Relaxed structures from a DFT study of the ligand transfer F* + HCl → Cl* + HF, which hands Cl to a top Hf atom (originally bonded to 6 F) on HfF4(-111)

They can include metastable forms and reference structures, such as a clean host or a free molecule. Learned potentials proposed many of the starting structures, and made any amorphous part.

A slab (156 F and 39 Hf atoms), relaxed in r2SCAN+rVV10 with the first 69 atoms held:
195
Lattice="12.5099 0 0 -5.5877 14.193 0 0 0 30" pbc="T T F"
F 2.806 2.562 6
F 9.289 7.303 6.003
F 3.25 12.025 6.001
F 7.399 2.317 6.46
F 1.357 7.042 6.458
F 7.832 11.774 6.458
F 9.179 4.508 6.99
F 3.135 9.234 7.002
F -2.896 13.965 7
Hf 2.873 1.562 7.592
Hf 9.352 6.297 7.591
Hf 3.318 11.026 7.593
F 4.962 1.694 7.654
F -1.068 6.424 7.657
F 5.406 11.157 7.656
F 10.967 2.08 7.878
F 4.935 6.812 7.878
F -1.099 11.543 7.879
F 0.926 1.595 8.066
F 7.404 6.326 8.066
F 1.37 11.058 8.068
Hf 6.797 2.468 8.224
Hf 0.766 7.2 8.225
Hf 7.242 11.93 8.226
F 5.95 4.295 8.403
F -0.084 9.026 8.404
F 6.392 13.757 8.407
F 2.838 3.26 8.813
F 9.318 7.992 8.816
F 3.283 12.723 8.813
F 7.476 0.687 8.967
F 1.449 5.42 8.967
F 7.925 10.15 8.967
F 8.323 3.148 9.326
F 2.291 7.88 9.329
F -3.742 12.61 9.329
F 3.163 0.768 9.55
Hf 11.789 1.54 9.489
F 9.638 5.498 9.549
Hf 5.758 6.271 9.489
Hf -0.275 11.001 9.49
F 3.607 10.232 9.551
F 9.937 0.584 9.859
F 3.909 5.311 9.859
F -2.126 10.045 9.86
F 5.786 2.323 10.029
F 0.604 3.093 10.028
F -0.245 7.053 10.029
F 7.082 7.824 10.027
F 6.231 11.78 10.029
F 1.05 12.554 10.03
F 10.603 3.17 10.136
F 4.571 7.9 10.135
F -1.461 12.632 10.136
F 0.861 0.434 10.394
F 7.336 5.162 10.395
F 1.303 9.893 10.395
Hf 2.266 4.192 10.596
Hf 8.743 8.924 10.597
Hf 2.71 13.655 10.597
F 3.833 2.986 11.087
Hf 9.09 4.203 11.057
F -2.197 7.72 11.088
Hf 3.058 8.934 11.057
F 4.281 12.452 11.087
Hf -2.975 13.665 11.057
F 6.87 0.623 11.476
F 0.838 5.354 11.476
F 7.316 10.086 11.477
F 11.543 1.486 11.616
F 5.511 6.219 11.617
F -0.522 10.949 11.618
F 4.399 0.501 11.7
F -1.633 5.233 11.698
F 4.845 9.964 11.7
F 7.499 3.023 11.784
F 1.466 7.754 11.785
F -4.567 12.486 11.784
Hf 5.532 2.192 12.039
Hf -0.5 6.923 12.04
Hf 5.977 11.654 12.041
F 9.229 0.401 12.24
F 3.197 5.132 12.239
F -2.836 9.863 12.241
F 1.705 3.046 12.297
F 8.182 7.777 12.296
F 2.15 12.508 12.296
F 9.873 3.011 12.583
F 8.556 5.347 12.65
F 3.839 7.742 12.583
F 2.522 10.079 12.649
F -2.194 12.473 12.585
F 2.078 0.615 12.652
F 5.466 4.085 12.85
F -0.567 8.816 12.852
F 5.911 13.547 12.852
F 3.925 2.246 13.425
F -2.108 6.977 13.425
F 4.369 11.709 13.425
Hf 10.635 1.262 13.453
Hf 4.602 5.993 13.452
Hf -1.431 10.724 13.454
F 0.118 1.55 13.842
F 6.302 1.583 13.816
F 0.27 6.314 13.817
F 6.595 6.28 13.843
F 0.562 11.012 13.844
F 6.747 11.047 13.818
Hf 2.057 2.11 14.176
Hf 8.534 6.842 14.175
Hf 2.501 11.573 14.175
F 8.719 1.538 14.315
F 2.685 6.268 14.317
F -3.347 11.001 14.319
F 1.406 4.041 14.516
F 7.884 8.774 14.514
F 1.85 13.504 14.512
F 10.744 2.779 14.937
F 4.711 7.51 14.935
F -1.321 12.241 14.94
F 2.692 0.234 14.994
F 9.168 4.965 14.991
F 3.132 9.696 14.989
F 10.75 0.113 15.168
F 4.715 4.843 15.166
F -1.318 9.574 15.168
Hf 7.217 1.142 15.637
Hf 1.183 5.872 15.641
Hf 7.661 10.604 15.642
F 3.466 2.507 15.738
F -2.567 7.237 15.739
F 3.911 11.966 15.738
F 5.327 0.177 15.772
F -0.705 4.906 15.771
F 5.771 9.638 15.769
F 1.034 2.088 16.009
F 7.51 6.823 16.007
F 1.478 11.556 16.009
F 6.021 2.728 16.1
F -0.013 7.458 16.104
F 6.465 12.19 16.104
F 8.698 0.01 16.445
F 8.614 2.582 16.543
Hf 10.106 3.958 16.514
F 2.665 4.744 16.451
F 2.58 7.314 16.543
Hf 4.072 8.689 16.511
F -3.369 9.473 16.451
F -3.451 12.046 16.547
Hf -1.957 13.421 16.519
Hf 4.383 3.821 17.117
Hf -1.651 8.552 17.12
Hf 4.827 13.283 17.118
F 12.145 0.203 17.345
F 6.111 4.936 17.338
F 0.078 9.667 17.343
F 11.394 2.604 17.434
F 5.359 7.335 17.431
F -0.671 12.066 17.438
F 2.105 0.237 17.467
F 8.578 4.967 17.462
F 2.544 9.699 17.461
F 6.879 0.883 17.631
F 0.842 5.616 17.638
F 7.317 10.346 17.638
F 4.377 0.18 18.142
Hf 0.787 1.806 18.062
F 2.609 2.708 18.083
F -1.66 4.914 18.133
Hf 7.261 6.537 18.06
F 9.083 7.441 18.085
F 4.813 9.644 18.13
Hf 1.23 11.269 18.062
F 3.053 12.172 18.084
F 9.975 0.247 18.558
F 5.191 2.584 18.62
F 3.947 4.971 18.564
F -0.849 7.314 18.626
F -2.089 9.708 18.561
F 5.629 12.045 18.626
F 0.419 3.586 19.214
F 6.888 8.314 19.214
F 0.865 13.05 19.218
Hf 5.907 0.834 19.474
Hf -0.141 5.558 19.477
Hf 6.329 10.285 19.476
F 0.743 0.929 19.717
F 7.212 5.66 19.714
F 1.181 10.393 19.717
F 7.406 1.562 20.338
F 1.337 6.292 20.371
F 7.813 10.997 20.377
F 4.682 0.654 20.889
F -1.388 5.331 20.865
F 5.078 10.065 20.862

A slab (1 Cl, 156 F, 1 H and 39 Hf atoms), relaxed in r2SCAN+rVV10 with the first 69 atoms held:
197
Lattice="12.5099 0 0 -5.5877 14.193 0 0 0 30" pbc="T T F"
F 2.806 2.562 6
F 9.289 7.303 6.003
F 3.25 12.025 6.001
F 7.399 2.317 6.46
F 1.357 7.042 6.458
F 7.832 11.774 6.458
F 9.179 4.508 6.99
F 3.135 9.234 7.002
F -2.896 13.965 7
Hf 2.873 1.562 7.592
Hf 9.352 6.297 7.591
Hf 3.318 11.026 7.593
F 4.962 1.694 7.654
F -1.068 6.424 7.657
F 5.406 11.157 7.656
F 10.967 2.08 7.878
F 4.935 6.812 7.878
F -1.099 11.543 7.879
F 0.926 1.595 8.066
F 7.404 6.326 8.066
F 1.37 11.058 8.068
Hf 6.797 2.468 8.224
Hf 0.766 7.2 8.225
Hf 7.242 11.93 8.226
F 5.95 4.295 8.403
F -0.084 9.026 8.404
F 6.392 13.757 8.407
F 2.838 3.26 8.813
F 9.318 7.992 8.816
F 3.283 12.723 8.813
F 7.476 0.687 8.967
F 1.449 5.42 8.967
F 7.925 10.15 8.967
F 8.323 3.148 9.326
F 2.291 7.88 9.329
F -3.742 12.61 9.329
F 3.163 0.768 9.55
Hf 11.789 1.54 9.489
F 9.638 5.498 9.549
Hf 5.758 6.271 9.489
Hf -0.275 11.001 9.49
F 3.607 10.232 9.551
F 9.937 0.584 9.859
F 3.909 5.311 9.859
F -2.126 10.045 9.86
F 5.786 2.323 10.029
F 0.604 3.093 10.028
F -0.245 7.053 10.029
F 7.082 7.824 10.027
F 6.231 11.78 10.029
F 1.05 12.554 10.03
F 10.603 3.17 10.136
F 4.571 7.9 10.135
F -1.461 12.632 10.136
F 0.861 0.434 10.394
F 7.336 5.162 10.395
F 1.303 9.893 10.395
Hf 2.266 4.192 10.596
Hf 8.743 8.924 10.597
Hf 2.71 13.655 10.597
F 3.833 2.986 11.087
Hf 9.09 4.203 11.057
F -2.197 7.72 11.088
Hf 3.058 8.934 11.057
F 4.281 12.452 11.087
Hf -2.975 13.665 11.057
F 6.87 0.623 11.476
F 0.838 5.354 11.476
F 7.316 10.086 11.477
F 11.541 1.482 11.612
F 5.512 6.226 11.616
F -0.522 10.948 11.622
F 4.397 0.504 11.705
F -1.633 5.232 11.697
F 4.843 9.964 11.698
F 7.502 3.019 11.781
F 1.464 7.755 11.785
F -4.567 12.489 11.783
Hf 5.532 2.195 12.038
Hf -0.499 6.923 12.039
Hf 5.976 11.653 12.041
F 9.228 0.397 12.239
F 3.209 5.135 12.214
F -2.835 9.863 12.242
F 1.702 3.067 12.319
F 8.186 7.774 12.285
F 2.153 12.499 12.294
F 2.076 0.621 12.648
F 9.874 3.009 12.579
F 3.84 7.747 12.593
F -2.196 12.473 12.587
F 8.547 5.343 12.651
F 2.525 10.068 12.661
F 5.472 4.09 12.833
F -0.571 8.813 12.864
F 5.913 13.548 12.855
Hf 10.632 1.256 13.449
F 3.925 2.254 13.433
F -2.102 6.966 13.42
F 4.371 11.712 13.424
Hf 4.6 5.996 13.454
Hf -1.432 10.725 13.458
F 0.115 1.565 13.829
F 6.299 1.601 13.822
F 0.273 6.318 13.821
F 6.585 6.316 13.842
F 6.749 11.05 13.816
F 0.563 11 13.853
Hf 2.053 2.108 14.174
Hf 8.538 6.846 14.166
Hf 2.506 11.567 14.183
F 8.716 1.54 14.308
F 2.682 6.198 14.285
F -3.347 10.99 14.327
F 7.9 8.77 14.502
F 1.85 13.514 14.497
F 1.435 4.033 14.589
F 10.741 2.779 14.923
F -1.32 12.246 14.939
F 2.712 0.251 14.991
F 9.174 4.965 14.984
F 4.66 7.475 14.985
F 3.184 9.724 15.016
F 4.748 4.809 15.147
F 10.756 0.126 15.173
F -1.323 9.585 15.188
Hf 7.217 1.135 15.632
Hf 1.178 5.887 15.643
Hf 7.646 10.595 15.644
F 3.456 2.544 15.749
F -2.572 7.252 15.726
F 3.899 12.002 15.736
F 5.326 0.18 15.772
F -0.697 4.89 15.767
F 5.803 9.589 15.766
F 1.028 2.055 16.002
F 7.546 6.79 16
F 1.459 11.607 16.009
F 6.004 2.729 16.121
F -0.079 7.428 16.119
F 6.44 12.179 16.104
F 8.696 0.024 16.437
F 2.437 7.434 16.367
F 8.594 2.588 16.525
Hf 10.099 3.949 16.494
F 2.758 4.887 16.501
F -3.391 9.457 16.468
F -3.452 12.06 16.532
Hf -1.958 13.421 16.519
Hf 4.059 8.676 16.582
Hf 4.397 3.816 17.1
Hf -1.647 8.56 17.121
Hf 4.823 13.291 17.129
F 12.159 0.193 17.342
F 0.092 9.671 17.347
F 11.378 2.594 17.413
F 6.072 4.975 17.355
F 5.5 7.399 17.378
F 2.557 9.809 17.427
F -0.682 12.068 17.447
F 2.118 0.253 17.468
F 8.56 4.944 17.475
F 6.875 0.883 17.632
F 0.855 5.612 17.66
F 7.364 10.433 17.659
F 4.878 9.823 18.034
F 4.381 0.181 18.144
Hf 0.771 1.804 18.056
F 2.574 2.758 18.059
F -1.67 4.931 18.089
Hf 7.311 6.557 18.057
F 9.147 7.419 18.097
Hf 1.23 11.297 18.058
F 3.051 12.231 18.096
F 9.98 0.312 18.528
F 5.176 2.585 18.611
F -2.08 9.719 18.563
F 3.961 4.911 18.67
F -0.802 7.338 18.655
F 5.656 12.127 18.678
H 3.548 6.376 19.023
F 0.349 3.565 19.205
Cl 3.272 7.668 19.175
F 6.945 8.367 19.185
F 0.853 13.058 19.238
Hf 5.903 0.84 19.476
Hf -0.194 5.541 19.479
Hf 6.352 10.332 19.47
F 0.759 0.923 19.71
F 7.16 5.701 19.718
F 1.221 10.404 19.708
F 7.4 1.576 20.335
F 7.803 11.04 20.426
F 1.263 5.996 20.577
F -1.55 5.355 20.766
F 5.066 10.055 20.817
F 4.676 0.68 20.891

A slab (1 Cl, 156 F, 1 H and 39 Hf atoms), relaxed in r2SCAN+rVV10 with the first 69 atoms held:
197
Lattice="12.5099 0 0 -5.5877 14.193 0 0 0 30" pbc="T T F"
F 2.806 2.562 6
F 9.289 7.303 6.003
F 3.25 12.025 6.001
F 7.399 2.317 6.46
F 1.357 7.042 6.458
F 7.832 11.774 6.458
F 9.179 4.508 6.99
F 3.135 9.234 7.002
F -2.896 13.965 7
Hf 2.873 1.562 7.592
Hf 9.352 6.297 7.591
Hf 3.318 11.026 7.593
F 4.962 1.694 7.654
F -1.068 6.424 7.657
F 5.406 11.157 7.656
F 10.967 2.08 7.878
F 4.935 6.812 7.878
F -1.099 11.543 7.879
F 0.926 1.595 8.066
F 7.404 6.326 8.066
F 1.37 11.058 8.068
Hf 6.797 2.468 8.224
Hf 0.766 7.2 8.225
Hf 7.242 11.93 8.226
F 5.95 4.295 8.403
F -0.084 9.026 8.404
F 6.392 13.757 8.407
F 2.838 3.26 8.813
F 9.318 7.992 8.816
F 3.283 12.723 8.813
F 7.476 0.687 8.967
F 1.449 5.42 8.967
F 7.925 10.15 8.967
F 8.323 3.148 9.326
F 2.291 7.88 9.329
F -3.742 12.61 9.329
F 3.163 0.768 9.55
Hf 11.789 1.54 9.489
F 9.638 5.498 9.549
Hf 5.758 6.271 9.489
Hf -0.275 11.001 9.49
F 3.607 10.232 9.551
F 9.937 0.584 9.859
F 3.909 5.311 9.859
F -2.126 10.045 9.86
F 5.786 2.323 10.029
F 0.604 3.093 10.028
F -0.245 7.053 10.029
F 7.082 7.824 10.027
F 6.231 11.78 10.029
F 1.05 12.554 10.03
F 10.603 3.17 10.136
F 4.571 7.9 10.135
F -1.461 12.632 10.136
F 0.861 0.434 10.394
F 7.336 5.162 10.395
F 1.303 9.893 10.395
Hf 2.266 4.192 10.596
Hf 8.743 8.924 10.597
Hf 2.71 13.655 10.597
F 3.833 2.986 11.087
Hf 9.09 4.203 11.057
F -2.197 7.72 11.088
Hf 3.058 8.934 11.057
F 4.281 12.452 11.087
Hf -2.975 13.665 11.057
F 6.87 0.623 11.476
F 0.838 5.354 11.476
F 7.316 10.086 11.477
F 11.553 1.505 11.614
F 5.511 6.219 11.618
F -0.531 10.941 11.613
F 4.401 0.502 11.701
F -1.631 5.232 11.693
F 4.837 9.966 11.702
F 7.503 3.02 11.786
F 1.467 7.756 11.785
F -4.561 12.481 11.784
Hf 5.534 2.191 12.042
Hf -0.499 6.923 12.04
Hf 5.981 11.65 12.046
F 9.231 0.417 12.229
F 3.199 5.132 12.243
F -2.839 9.862 12.241
F 1.704 3.044 12.294
F 8.181 7.787 12.306
F 2.153 12.532 12.326
F 2.081 0.62 12.648
F 9.878 3.026 12.592
F 8.552 5.35 12.645
F 3.839 7.744 12.582
F -2.196 12.472 12.585
F 2.516 10.08 12.652
F 5.919 13.552 12.815
F 5.469 4.083 12.854
F -0.567 8.816 12.857
Hf 10.638 1.271 13.436
F 3.929 2.246 13.429
F -2.107 6.968 13.412
F 4.371 11.716 13.435
Hf 4.604 6 13.455
Hf -1.438 10.722 13.457
F 0.121 1.548 13.846
F 6.309 1.567 13.818
F 0.275 6.321 13.819
F 6.595 6.283 13.843
F 0.553 11.047 13.821
F 6.738 11.005 13.813
Hf 2.058 2.117 14.174
Hf 8.536 6.843 14.172
Hf 2.5 11.554 14.182
F 8.721 1.539 14.315
F 2.692 6.277 14.322
F -3.354 10.983 14.327
F 1.425 4.053 14.5
F 7.847 8.762 14.545
F 1.907 13.502 14.603
F 4.713 7.524 14.936
F -1.339 12.25 14.933
F 2.664 0.24 14.994
F 10.746 2.756 14.955
F 9.188 4.969 14.981
F 3.146 9.695 14.998
F 10.748 0.075 15.099
F 4.726 4.848 15.172
F -1.302 9.584 15.173
Hf 7.227 1.148 15.648
Hf 1.189 5.872 15.64
F 3.465 2.504 15.745
F -2.563 7.257 15.706
Hf 7.656 10.592 15.662
F 5.312 0.183 15.766
F -0.689 4.889 15.759
F 5.726 9.685 15.822
F 3.898 11.983 15.75
F 1.023 2.138 16.011
F 7.53 6.789 16.007
F 1.458 11.511 15.996
F 6.51 12.24 16.014
F 6.018 2.717 16.1
F -0.023 7.442 16.113
F 2.674 4.744 16.448
F 8.809 0.152 16.53
F 8.582 2.625 16.53
Hf 10.113 3.968 16.512
Hf 4.075 8.675 16.545
F -3.356 9.475 16.457
Hf -1.972 13.424 16.508
F 2.57 7.315 16.551
F -3.453 12.041 16.558
Hf 4.872 13.281 17.045
Hf 4.394 3.827 17.116
Hf -1.654 8.539 17.132
F 12.122 0.257 17.267
F 6.128 4.917 17.355
F 5.371 7.297 17.4
F 0.084 9.645 17.353
F -0.687 12.063 17.42
F 2.079 0.248 17.457
F 11.363 2.606 17.467
F 8.598 4.955 17.471
F 2.559 9.724 17.454
F 6.855 0.813 17.624
F 0.855 5.604 17.637
F 7.3 10.308 17.641
F 4.344 0.168 18.148
Hf 0.786 1.829 18.054
F 2.612 2.706 18.099
F -1.634 4.942 18.114
Hf 7.29 6.538 18.061
F 9.162 7.393 18.058
Hf 1.204 11.263 18.061
F 2.966 12.222 18.06
F 4.767 9.501 18.267
F 5.584 11.885 18.34
F 5.202 2.567 18.61
F 3.95 4.963 18.569
F -2.079 9.701 18.571
F -0.803 7.332 18.652
F 4.528 14.183 18.741
F 6.997 8.314 19.095
F 0.423 3.586 19.216
F 0.788 13.018 19.259
Hf 5.872 0.807 19.475
Hf -0.123 5.569 19.479
Hf 6.296 10.266 19.526
F 0.651 0.905 19.683
F 7.247 5.653 19.712
F 1.226 10.385 19.718
F 7.866 11.021 20.225
H 4.743 13.162 20.162
F 7.423 1.452 20.32
F 1.372 6.256 20.381
F 4.649 0.683 20.898
F -1.369 5.329 20.867
F 5.545 9.377 21.01
Cl 4.882 12.188 21.035

A slab (1 Cl, 156 F, 1 H and 39 Hf atoms), relaxed in r2SCAN+rVV10 with the first 69 atoms held:
197
Lattice="12.5099 0 0 -5.5877 14.193 0 0 0 30" pbc="T T F"
F 2.806 2.562 6
F 9.289 7.303 6.003
F 3.25 12.025 6.001
F 7.399 2.317 6.46
F 1.357 7.042 6.458
F 7.832 11.774 6.458
F 9.179 4.508 6.99
F 3.135 9.234 7.002
F -2.896 13.965 7
Hf 2.873 1.562 7.592
Hf 9.352 6.297 7.591
Hf 3.318 11.026 7.593
F 4.962 1.694 7.654
F -1.068 6.424 7.657
F 5.406 11.157 7.656
F 10.967 2.08 7.878
F 4.935 6.812 7.878
F -1.099 11.543 7.879
F 0.926 1.595 8.066
F 7.404 6.326 8.066
F 1.37 11.058 8.068
Hf 6.797 2.468 8.224
Hf 0.766 7.2 8.225
Hf 7.242 11.93 8.226
F 5.95 4.295 8.403
F -0.084 9.026 8.404
F 6.392 13.757 8.407
F 2.838 3.26 8.813
F 9.318 7.992 8.816
F 3.283 12.723 8.813
F 7.476 0.687 8.967
F 1.449 5.42 8.967
F 7.925 10.15 8.967
F 8.323 3.148 9.326
F 2.291 7.88 9.329
F -3.742 12.61 9.329
F 3.163 0.768 9.55
Hf 11.789 1.54 9.489
F 9.638 5.498 9.549
Hf 5.758 6.271 9.489
Hf -0.275 11.001 9.49
F 3.607 10.232 9.551
F 9.937 0.584 9.859
F 3.909 5.311 9.859
F -2.126 10.045 9.86
F 5.786 2.323 10.029
F 0.604 3.093 10.028
F -0.245 7.053 10.029
F 7.082 7.824 10.027
F 6.231 11.78 10.029
F 1.05 12.554 10.03
F 10.603 3.17 10.136
F 4.571 7.9 10.135
F -1.461 12.632 10.136
F 0.861 0.434 10.394
F 7.336 5.162 10.395
F 1.303 9.893 10.395
Hf 2.266 4.192 10.596
Hf 8.743 8.924 10.597
Hf 2.71 13.655 10.597
F 3.833 2.986 11.087
Hf 9.09 4.203 11.057
F -2.197 7.72 11.088
Hf 3.058 8.934 11.057
F 4.281 12.452 11.087
Hf -2.975 13.665 11.057
F 6.87 0.623 11.476
F 0.838 5.354 11.476
F 7.316 10.086 11.477
F 11.545 1.487 11.613
F 5.512 6.22 11.619
F -0.526 10.946 11.616
F 4.4 0.501 11.7
F -1.633 5.233 11.698
F 4.841 9.964 11.698
F 7.5 3.024 11.783
F 1.464 7.754 11.783
F -4.567 12.485 11.788
Hf 5.532 2.194 12.04
Hf -0.498 6.922 12.039
Hf 5.977 11.651 12.045
F 9.231 0.403 12.234
F 3.199 5.133 12.24
F -2.839 9.861 12.245
F 1.703 3.052 12.295
F 8.176 7.781 12.3
F 2.156 12.506 12.306
F 2.078 0.623 12.643
F 9.874 3.017 12.582
F 8.548 5.346 12.648
F 3.835 7.741 12.578
F -2.195 12.47 12.584
F 2.526 10.065 12.665
F 5.914 13.545 12.849
F 5.466 4.087 12.856
F -0.568 8.814 12.852
Hf 10.636 1.264 13.445
F 3.925 2.248 13.424
F -2.108 6.972 13.417
F 4.372 11.708 13.433
Hf 4.601 6.003 13.459
Hf -1.43 10.722 13.455
F 0.119 1.56 13.834
F 6.306 1.581 13.811
F 0.274 6.34 13.829
F 6.593 6.292 13.844
F 0.561 11.002 13.835
F 6.742 10.996 13.811
Hf 2.054 2.119 14.172
Hf 8.532 6.837 14.162
Hf 2.502 11.557 14.19
F 8.718 1.533 14.304
F 2.689 6.27 14.317
F -3.346 11.009 14.327
F 1.416 4.056 14.512
F 7.944 8.775 14.546
F 1.839 13.484 14.54
F 10.748 2.78 14.93
F 4.706 7.537 14.93
F -1.312 12.24 14.933
F 2.681 0.239 14.977
F 9.195 4.975 14.984
F 3.172 9.707 15.024
F 10.766 0.127 15.153
F 4.721 4.854 15.176
F -1.337 9.554 15.169
Hf 7.218 1.143 15.636
Hf 1.194 5.879 15.644
F 5.319 0.189 15.749
F 3.463 2.509 15.734
F -2.549 7.244 15.719
Hf 7.669 10.623 15.652
F 3.895 11.985 15.749
F -0.686 4.903 15.771
F 5.825 9.618 15.836
F 1.031 2.105 16.004
F 7.529 6.81 16.001
F 1.451 11.491 16.011
F 6.496 12.226 16.022
F 6.014 2.718 16.101
F -0.052 7.458 16.129
F 8.715 0.046 16.432
F 8.61 2.588 16.529
Hf 10.12 3.95 16.511
F 2.666 4.751 16.454
F 2.551 7.345 16.528
F -3.346 9.5 16.529
F -3.428 12.058 16.545
Hf -1.952 13.442 16.498
Hf 4.095 8.686 16.567
Hf 4.382 3.815 17.121
Hf -1.669 8.486 17.108
Hf 4.835 13.308 17.099
F 12.166 0.198 17.346
F 2.108 0.248 17.45
F 11.393 2.597 17.44
F 6.129 4.893 17.353
F 5.292 7.237 17.395
F -0.026 9.67 17.401
F -0.693 12.073 17.436
F 8.602 4.945 17.451
F 2.55 9.706 17.511
F 6.865 0.845 17.628
F 0.855 5.643 17.643
F 7.375 10.492 17.674
Hf 7.261 6.507 18.046
F 4.371 0.193 18.126
Hf 0.794 1.805 18.063
F 2.616 2.713 18.078
F -1.635 4.928 18.119
F 9.165 7.39 18.052
Hf 1.206 11.274 18.075
F 2.947 12.243 18.078
F 4.878 9.591 18.185
F 5.462 11.94 18.447
F 9.989 0.258 18.551
F 5.197 2.581 18.62
F 3.949 4.965 18.567
F -0.823 7.332 18.649
F -2.161 9.624 18.717
F 6.931 8.274 18.968
F 0.425 3.589 19.21
F 0.794 13.029 19.261
H -3.218 9.751 19.437
Hf 5.892 0.826 19.479
Hf -0.124 5.556 19.483
Hf 6.431 10.354 19.524
F 0.779 0.948 19.723
F 7.274 5.648 19.71
F 1.129 10.388 19.727
F 8.47 9.912 20.045
F 7.396 1.53 20.351
F 1.362 6.265 20.382
F 6.963 11.893 20.462
F 4.64 0.659 20.871
F -1.384 5.371 20.865
Cl 5.103 9.484 21.222

A slab (1 Cl, 155 F and 39 Hf atoms), relaxed in r2SCAN+rVV10 with the first 69 atoms held:
195
Lattice="12.5099 0 0 -5.5877 14.193 0 0 0 30" pbc="T T F"
F 2.806 2.562 6
F 9.289 7.303 6.003
F 3.25 12.025 6.001
F 7.399 2.317 6.46
F 1.357 7.042 6.458
F 7.832 11.774 6.458
F 9.179 4.508 6.99
F 3.135 9.234 7.002
F -2.896 13.965 7
Hf 2.873 1.562 7.592
Hf 9.352 6.297 7.591
Hf 3.318 11.026 7.593
F 4.962 1.694 7.654
F -1.068 6.424 7.657
F 5.406 11.157 7.656
F 10.967 2.08 7.878
F 4.935 6.812 7.878
F -1.099 11.543 7.879
F 0.926 1.595 8.066
F 7.404 6.326 8.066
F 1.37 11.058 8.068
Hf 6.797 2.468 8.224
Hf 0.766 7.2 8.225
Hf 7.242 11.93 8.226
F 5.95 4.295 8.403
F -0.084 9.026 8.404
F 6.392 13.757 8.407
F 2.838 3.26 8.813
F 9.318 7.992 8.816
F 3.283 12.723 8.813
F 7.476 0.687 8.967
F 1.449 5.42 8.967
F 7.925 10.15 8.967
F 8.323 3.148 9.326
F 2.291 7.88 9.329
F -3.742 12.61 9.329
F 3.163 0.768 9.55
Hf 11.789 1.54 9.489
F 9.638 5.498 9.549
Hf 5.758 6.271 9.489
Hf -0.275 11.001 9.49
F 3.607 10.232 9.551
F 9.937 0.584 9.859
F 3.909 5.311 9.859
F -2.126 10.045 9.86
F 5.786 2.323 10.029
F 0.604 3.093 10.028
F -0.245 7.053 10.029
F 7.082 7.824 10.027
F 6.231 11.78 10.029
F 1.05 12.554 10.03
F 10.603 3.17 10.136
F 4.571 7.9 10.135
F -1.461 12.632 10.136
F 0.861 0.434 10.394
F 7.336 5.162 10.395
F 1.303 9.893 10.395
Hf 2.266 4.192 10.596
Hf 8.743 8.924 10.597
Hf 2.71 13.655 10.597
F 3.833 2.986 11.087
Hf 9.09 4.203 11.057
F -2.197 7.72 11.088
Hf 3.058 8.934 11.057
F 4.281 12.452 11.087
Hf -2.975 13.665 11.057
F 6.87 0.623 11.476
F 0.838 5.354 11.476
F 7.316 10.086 11.477
F 11.543 1.485 11.617
F 5.512 6.22 11.617
F -0.521 10.949 11.618
F 4.399 0.501 11.7
F -1.633 5.233 11.698
F 4.845 9.963 11.699
F 7.499 3.022 11.784
F 1.465 7.755 11.785
F -4.568 12.487 11.784
Hf 5.532 2.191 12.04
Hf -0.5 6.923 12.04
Hf 5.977 11.654 12.041
F 9.229 0.401 12.24
F 3.197 5.132 12.238
F -2.836 9.862 12.241
F 1.705 3.047 12.298
F 8.182 7.775 12.294
F 2.151 12.507 12.296
F 9.873 3.011 12.584
F 8.556 5.346 12.65
F 3.839 7.742 12.584
F 2.522 10.078 12.65
F -2.194 12.472 12.584
F 2.078 0.616 12.651
F 5.466 4.085 12.848
F -0.567 8.815 12.855
F 5.909 13.547 12.855
F 3.925 2.247 13.425
F -2.108 6.976 13.425
F 4.37 11.707 13.424
Hf 10.635 1.263 13.453
Hf 4.602 5.992 13.451
Hf -1.431 10.724 13.454
F 0.117 1.551 13.842
F 6.302 1.585 13.817
F 0.27 6.314 13.817
F 6.595 6.28 13.843
F 0.562 11.01 13.845
F 6.749 11.048 13.817
Hf 2.057 2.11 14.176
Hf 8.534 6.842 14.175
Hf 2.501 11.573 14.175
F 8.718 1.536 14.317
F 2.685 6.268 14.315
F -3.346 11.001 14.319
F 1.405 4.041 14.517
F 7.89 8.775 14.51
F 1.846 13.503 14.512
F 10.742 2.78 14.937
F 4.711 7.507 14.936
F -1.32 12.241 14.937
F 2.692 0.234 14.992
F 9.164 4.966 14.992
F 3.134 9.696 14.99
F 10.748 0.114 15.17
F 4.716 4.841 15.164
F -1.319 9.577 15.172
Hf 7.215 1.142 15.64
Hf 1.184 5.873 15.64
Hf 7.661 10.604 15.641
F 3.466 2.507 15.739
F -2.567 7.237 15.739
F 3.912 11.968 15.736
F 5.327 0.176 15.772
F -0.709 4.909 15.771
F 5.778 9.632 15.761
F 1.034 2.088 16.008
F 7.508 6.828 16.009
F 1.482 11.551 16.01
F 6.02 2.729 16.104
F -0.013 7.459 16.102
F 6.464 12.19 16.102
F 8.691 0.005 16.446
F 2.668 4.746 16.449
F 8.615 2.581 16.545
Hf 10.106 3.959 16.515
F 2.579 7.316 16.541
Hf 4.075 8.689 16.51
F -3.374 9.471 16.455
F -3.45 12.044 16.546
Hf -1.958 13.419 16.516
Hf 4.382 3.822 17.119
Hf -1.65 8.552 17.119
Hf 4.826 13.285 17.117
F 12.147 0.203 17.343
F 6.11 4.94 17.338
F 0.082 9.665 17.346
F 11.395 2.605 17.432
F 5.356 7.339 17.439
F -0.668 12.066 17.435
F 2.104 0.237 17.465
F 8.577 4.969 17.463
F 2.551 9.696 17.469
F 6.877 0.888 17.637
F 0.842 5.612 17.634
F 7.315 10.353 17.64
F 4.374 0.181 18.136
Hf 0.785 1.806 18.061
F 2.606 2.711 18.083
F -1.662 4.912 18.137
Hf 7.262 6.541 18.061
F 9.087 7.437 18.086
F 4.832 9.665 18.111
Hf 1.235 11.267 18.063
F 3.058 12.171 18.084
F 9.974 0.259 18.548
F 5.185 2.584 18.625
F 3.945 4.975 18.562
F -0.845 7.314 18.623
F -2.086 9.705 18.563
F 5.634 12.054 18.626
F 0.415 3.584 19.216
F 6.898 8.328 19.201
F 0.867 13.049 19.213
Hf 5.895 0.828 19.477
Hf -0.139 5.558 19.475
Hf 6.333 10.295 19.474
F 0.738 0.932 19.717
F 7.204 5.665 19.715
F 1.19 10.395 19.721
F 7.846 11.024 20.301
F 7.376 1.559 20.369
F 1.35 6.281 20.36
F 4.652 0.608 20.87
F -1.38 5.355 20.873
Cl 4.852 10.035 21.239
